stannite Cu₂ZnGeS₄ in I-42m, +1% uniaxial strain along [001] by PET-OMat-S (machine-learned potential) -> atomic volume 19.1 A^3/atom
LiBGeS₄ in I-4, I-4 order with 78% unlike pairs by r2SCAN -> total energy minus that of the I-4 configuration in which 100% of pairs are unlike 35.98 meV per atom
ScBiSb₂S₃Te₃ in Pm by rev-vdW-DF2 -> CBM effective mass 0.44 m_e
Tl₂MgCl₂I₂ in I4/mmm, at 1.5 GPa by HSE06 -> computed band gap Eg 3.82 eV
La₃Co₂NiSn₃ in P-62m by PBEsol -> c33 150.9 GPa, c44 55.63 GPa, Poisson's ratio from the Hill-averaged bulk and shear moduli 0.298, longitudinal wave speed cL in a polycrystal 4.276 km s⁻¹, shear sound speed (polycrystalline) 2.295 km s⁻¹, θD^el 276.8 K
ZrTi₂V in P4/mmm by PBEsol -> E_form 0.07 eV atom⁻¹
HTT La₂NiO₄ by r²SCAN+rVV10 -> maximum site-projected spin moment 1.538 μ_B [experiment: La2NiO4 (phase not stated): ordered moment = 1.68 μB (for Ni, neutron diffraction)]
TlAgCdS₂ in P2/c by PET-OMAD-S (machine-learned potential) -> G_VRH 8.18 GPa, isotropic Young's modulus in the Voigt–Reuss–Hill (VRH) scheme 22.28 GPa, Poisson's ratio from the Hill-averaged bulk and shear moduli 0.362, longitudinal wave speed cL in a polycrystal 2.401 km s⁻¹, shear sound speed (polycrystalline) 1.117 km s⁻¹, θD^el 128.5 K
RbLiGeF6 in P312, +1% biaxial strain in the (11-20) plane by PBEsol0 -> energy at which optical absorption first reaches 10 per micrometre 10.04 eV, reflectance (589 nm) 2.072 %, index of refraction at 589 nm 1.336, imaginary part of the refractive index at 589 nm 0.000, index of refraction at 193 nm 1.382, imaginary part of the refractive index at 193 nm 0.000
Bi₂S₃ in P2₁/c by LDA (remark: doubtful: it includes the strain energy of another functional's geometry) -> E_form -0.36 eV atom⁻¹ [experiment: Bi2S3 (bismuthinite, Pnma): formation enthalpy = -143.1 kJ/mol]
Nd₂Co₂Al in Immm by PET-OMat-S (machine-learned potential) (remark: doubtful: it relaxed to a cell whose proportions differ from the given one's by over 8%) -> atomic volume 20.0 A^3/atom
LaCoZn3 in Pm-3m, at 10 GPa by PBEsol -> DOS within ~0.2 eV of EF 0.757 states/eV per atom, maximum site-projected spin moment 0.000 μ_B
ScRu₂ in Fd-3m by HSE06 -> atomic volume 15.9 A^3/atom
MgScAl6 in P4/mmm by PBEsol -> atomic volume 17.2 A^3/atom
V₂MoSi₅C₈ in R3m by PET-OMAD-S (machine-learned potential) -> G_VRH 99.21 GPa, isotropic Young's modulus in the Voigt–Reuss–Hill (VRH) scheme 257.0 GPa, c11 368.5 GPa, c12 127.3 GPa, c13 116.2 GPa, c33 428.8 GPa
InAl₂ in P-3m1, -3% biaxial strain in the (0001) plane, other dimensions held by r2SCAN (remark: without LO-TO splitting) -> highest Γ-point phonon frequency 287 cm-1